Simulation summary

| Compound | Symmetry | System | Functional | Calculated band gap [eV] |
|---|---|---|---|---|
| Sn₃AgPd₅ (101̄0) | #193 | 13.7 Å thin film | HSE06 | 0.00 |
| GaNi₂Ti | #123 | - | PBEsol | 0.00 |